{"compound": "cotunnite-type CaF2 (001) surface", "system": "3.5 Å thick film", "method": "DFT (PBE)", "EA [eV]": 1.53}
{"compound": "NaCl-type NaI (110) surface", "system": "6.8 Å thick film", "lab value": "NaI (Fm-3m): electron affinity = 1.5 eV", "method": "vdW-DF-cx", "EA [eV]": 2.62}
{"compound": "Al2PAs (11-20) surface", "space_group": "#156", "system": "11.8 Å thick film", "method": "DFT (PBE)", "EA [eV]": 3.94}
{"compound": "ilmenite-type ZnSnO3 (0001) surface", "space_group": "#148", "system": "9.5 Å thick film", "method": "DFT (PBE)", "EA [eV]": 4.92}
{"compound": "InSbSeTe2", "space_group": "#160", "system": "free-standing 2D crystal, 3L", "method": "r2SCAN+D3(BJ)", "remark": "doubtful", "EA [eV]": 4.91}
{"compound": "Bi2Sb2SeTe5", "space_group": "#6", "system": "free-standing 2D crystal, 2L", "method": "DFT-LDA", "remark": "doubtful", "EA [eV]": 4.92}
{"compound": "AlBN2 (010) surface", "space_group": "#26", "system": "5.0 Å thick film", "method": "DFT (PBE)", "EA [eV]": 4.02}
{"compound": "GdFeO3-type BaZrS3 (001) surface", "system": "3.5 Å thick film", "method": "DFT (PBEsol)", "EA [eV]": 4.08}
{"compound": "TiSn2S3Se3", "system": "sheet", "method": "r2SCAN meta-GGA", "remark": "doubtful", "EA [eV]": 5.89}
{"compound": "GeSb2Se2Te2", "space_group": "#160", "system": "free-standing 2D crystal, 1L nanosheet", "method": "WC", "remark": "doubtful", "EA [eV]": 5.44}
{"compound": "Pb4SnSe5 (100) surface", "space_group": "#139", "system": "4.4 Å thick film", "method": "r2SCAN meta-GGA", "EA [eV]": 3.28}
{"compound": "rhombohedral Sb (11-20) surface", "space_group": "#166", "system": "6.6 Å thick film", "method": "PBE+D4", "EA [eV]": 4.53}
{"compound": "CaZn2Sb2 (10-11) surface", "space_group": "#164", "system": "6.9 Å thick film", "method": "DFT (PBE)", "EA [eV]": 3.71}
{"compound": "HfSn2S5Se", "system": "sheet", "method": "DFT (PBE)", "EA [eV]": 5.59}
{"compound": "wurtzite AlP (11-20) surface", "system": "17.4 Å thick film", "method": "DFT (PBEsol)", "EA [eV]": 3.96}
{"compound": "WSSe", "space_group": "R3m", "system": "sheet, 1 layer", "method": "optB86b-vdW", "remark": "doubtful", "EA [eV]": 4.15}